DFT results

formula; space group; case; functional; remark; result; lab value
lead(II) metavanadate; P-31m; -; DFT-PBEsol; doubtful: the gap is so narrow that the bands may be inverted; effective mass of electrons 1.87 m₀; -
Al3MnRh2; P4/mmm; -0.75% biaxial strain in the (001) plane; DFT-r2SCAN; -; "near-Fermi-level density of states (DOS, window half-width ≈ 0.2 eV) 0.264 states/eV per atom; spin polarization around the Fermi energy -2.51 %; maximum site-projected spin moment 2.945 Bohr magnetons; strain-induced change in total energy 1.202 meV atom⁻¹; mean biaxial stress (tension positive) -1.931 GPa"; -
AgCuSc2; P4/mmm; -; DFT-PBEsol; -; "ρλ along the c-axis 11.63 10⁻¹⁶ Ω m²; Poisson's ratio from the Hill-averaged bulk and shear moduli 0.326; aggregate compressional wave velocity VP 4.889 km s⁻¹; aggregate shear-wave velocity VS 2.485 km s⁻¹; Debye temperature derived from elastic moduli 316.8 K"; -
Mo2RhCo; Pmmm; +3.6% uniaxial strain along [001]; DFT-r2SCAN; doubtful; strain-induced change in total energy 21.98 meV atom⁻¹; -
AuCNb2; R-3m; -; SevenNet-0 (machine-learned potential); without LO-TO splitting; highest Γ-point phonon frequency 515 cm-1; -
SrFeF6; R-3; -; PBEsol+SOC; -; "maximum site-projected spin moment 1.737 Bohr magnetons; maximum magnitude of the site-projected orbital moment 0.208 Bohr magnetons"; -
orthorhombic lanthanum gallium oxide; Pnma; +1.5% biaxial strain in the (001) plane, other dimensions held; DFT-r2SCAN; without LO-TO splitting; highest Γ-point phonon frequency 668 cm-1; -
SrPdH4; Immm; -; r2SCAN+D3(BJ); -; average volume per atom 12.0 Å^3/atom; -
zinc-blende aluminum monophosphide; -; +3.6% uniaxial strain along [111], other dimensions held; r2SCAN+D3(BJ)-ATM; -; calculated smallest valence-to-conduction band gap at the same k-point 3.439 eV; unstrained AlP (F-43m): smallest direct gap 3.6 eV (298 K, at zone centre)
Ca4Bi2O; I4/mmm; +2.25% shear strain between [001] and [110]; DFT-HSE06; -; calculated electronic band gap 1.41 eV; -
Al2AsP; I-42d; -; DFT-PBEsol; doubtful; effective mass of electrons 0.31 m₀; -
zinc aluminate; Cmcm; -; HSE06+BSE; -; "binding energy Eb of the lowest-energy direct exciton 0.564 eV; first bright exciton energy EX 5.178 eV; refractive index n at 589 nm with electron-hole interaction 1.855"; ZnAl2O4 (phase not stated): refractive index 1.805 (at 589 nm)